{"compound": "BaZrO3 (BZO)", "space_group": "No. 167", "system": "(10-10) surface, 5.1 Å film", "method": "DFT (r2SCAN)", "ionization potential [eV]": 4.48}
{"compound": "Si2Se", "system": "neutral Si-on-Se antisite defect in a sheet, 24-atom cell", "method": "HSE12s", "ionization potential [eV]": 5.53}
{"compound": "GaSe (gallium(II) selenide)", "system": "Te dopant on a Se site (site 1 of 3) in a sheet, 1 in 18", "method": "DFT (r2SCAN)", "ionization potential [eV]": 5.74}
{"compound": "Cd4ZnSeTe4", "space_group": "Cm", "system": "(010) surface, 6.7 Å film", "method": "DFT (LDA)", "ionization potential [eV]": 5.55}